Computed values

Task: estimate the optB88-vdW result for a 2D slab of LuOBr (lutetium oxybromide) in R-3m (2 layers).
Answer: EA 3.7 eV

Task: estimate the r²SCAN result for the (11-20) surface of Mg2HgZnS4 in P3m1 (8.0 Å film).
Answer: EA 3.8 eV

Q: What does r²SCAN+D3(BJ)-ATM give for the (100) face of MgB2S4 in I4/m (13.5 Å film)?
A: The EA is 3.9 eV.

Task: estimate the PBEsol result for the (110) surface of ZnGeN2 in I-42d (6.4 Å film).
Answer: EA 4.5 eV

Task: estimate the r²SCAN result for the (100) face of ScTaCo2Bi2 in Pmn2_1 (8.6 Å film).
Answer: EA 3.9 eV

Q: What does r²SCAN give for As substituting for Se in a sheet of BiSeBr (1 in 12) (remark: doubtful)?
A: The EA is 5.9 eV.

Q: What does HSE12 give for a substitutional Sr impurity at the Ca site in a sheet of CaHI (calcium hydride iodide) (25% Sr)?
A: The EA is 2.3 eV.

Q: What does HSE06 give for the (001) face of RbTlAu2I4 in I222 (13.0 Å film)?
A: The EA is 2.8 eV.

Task: estimate the HSE06 result for the (100) surface of InAlS2 in C2 (15.0 Å film).
Answer: EA 3.2 eV

Q: What does r²SCAN give for the (010) surface of Ba2SbSnP in P21/m (6.9 Å film)?
A: The EA is 2.5 eV.

Task: estimate the LDA result for the (010) surface of GaAl2P3 in Cmc21 (10.0 Å film).
Answer: EA 3.8 eV

Q: What does PBEsol give for the (100) surface of LaVO4 in P4/nbm (5.7 Å film)?
A: The EA is 3.8 eV.

Task: estimate the vdW-DF3-opt2 result for the (11-20) surface of InAl3N2As2 in P3m1 (9.1 Å film).
Answer: EA 4.9 eV

Q: What does HSE06 give for the (11-20) face of BeZn3Se4 in R3m (5.8 Å film)?
A: The EA is 3.4 eV.

Task: estimate the r²SCAN+D3(BJ) result for the (100) face of RbMgSb in P4/nmm (7.3 Å film).
Answer: EA 2.6 eV

Q: What does r²SCAN give for the (100) face of ordered Hg0.4Zn0.6Se in Imm2 (4.1 Å film)?
A: The EA is 3.7 eV.

Task: estimate the LDA result for a 2D slab of MnIrCl6 in C2 (1 layer).
Answer: EA 6.2 eV

Q: What does r²SCAN+D3(BJ) give for a substitutional Te impurity at the Se site in a sheet of MgPSe3 (1 in 24)?
A: The EA is 3.8 eV.

Task: estimate the r²SCAN result for the (001) face of ScBN2 in C2/m (14.6 Å film).
Answer: EA 4.2 eV

Task: estimate the r²SCAN result for the (11-20) surface of LiBaAlF6 in P312 (7.7 Å film).
Answer: EA 1.3 eV

Q: What does PBEsol give for the (010) surface of BaS2 in C2/c (4.7 Å film)?
A: The EA is 3.3 eV.

Task: estimate the r²SCAN result for the (111) surface of ceria (CeO2) in Fm-3m (6.2 Å film).
Answer: EA 4.4 eV
When CeO2 (Fm-3m) is measured, the electron affinity is 4 eV (from conduction band minimum versus vacuum).

Q: What does r²SCAN give for the (010) face of RbAgHgSe2 in C2/m (6.6 Å film)?
A: The EA is 3.0 eV.

Task: estimate the TASK result for the (110) face of LiCN (lithium cyanide) in Pnma (10.1 Å film).
Answer: EA 0.9 eV